## trigonal Co2AuCuSn4 (P-3m1), (11-20)-oriented surface, film thickness 10.1 Å
optB88-vdW results
workfunction: 4.68 eV

## Ca2LaAg2Ge2, (11-20) film, about 11 Å thick (on the ordered crystal's own axes), with Li for the outermost Ag
DFT (PBEsol) results
workfunction: 3.00 eV

## Ir7Rh3 (C2/m), (010) surface, 7.6 Å film
DFT-LDA results
workfunction: 5.39 eV

## rhombohedral Sc4Ni2ZnGa (R-3m), (10-10)-oriented surface, film thickness 3.9 Å
r2SCAN meta-GGA results
workfunction: 3.31 eV

## Nb5Mo (Cmmm), (010) surface, 20.5 Å film
r2SCAN meta-GGA results
workfunction: 4.58 eV

## rhombohedral Ni3CuAl3 (R3m), (11-20)-oriented surface, film thickness 5.3 Å
DFT (PBEsol) results
workfunction: 4.42 eV

## tetragonal BaPt4Si4 (I4/m), (100)-oriented surface, film thickness 16.9 Å
HSE06 hybrid DFT results
workfunction: 4.13 eV

## MoSTe, Re-for-Mo substitution (8-fold site) in a sheet, on 1 of 12 sublattice sites
DFT (PBEsol) results
workfunction: 4.05 eV